Simulation summary

crystal  symmetry  functional  V/N [A^3/atom]
Mg₂HgZn₃Te₆  P3m1  PBEsol  31